DFT results

[rev-vdW-DF2] Pb4SnSTe4 in R3m: density ρ = 7.653 g/cm3, mean NN distance = 3.157 Å, unit cell dimension a = 4.506 Å, lattice constant c = 55.16 Å, average nearest-neighbor distance at the 6-coordinate Pb site = 3.215 Å
[rev-vdW-DF2] AlB2Sb3 in Cmcm: density ρ = 5.456 g/cm3, mean NN distance = 2.341 Å, unit cell dimension a = 3.740 Å, unit-cell edge length b = 24.16 Å, lattice constant c = 5.576 Å, average distance from the Sb site to the atoms in its nearest-neighbour shell = 2.249 Å